DFT results

According to r²SCAN molecular dynamics, the recoil ejection of H3O from the surface of (101) surface of α-cristobalite SiO2 bearing 4.9 single silanols per nm², with 2.5 HCl per nm² added (kick along the outward normal to the group H3O as a whole, which has no covalent bonds to the surface and whose O lies 0.99 Å below the highest atom, 1.63 nm² cell at 0 K, one trajectory after a recoil of 1.678 eV, the departing fragment being the kicked atoms with any ligands that hung on them, less any that have broken away) (remark: may be off, as the trajectory didn't conserve energy well) has a backward pull on the departing fragment at 119.89 fs of 1.46 eV/Å, a backward pull on the departing fragment at 146.65 fs of 1.66 eV/Å, a backward pull on the departing fragment at 179.56 fs of -2.42 eV/Å and a backward pull on the departing fragment at 223.36 fs of 2.13 eV/Å.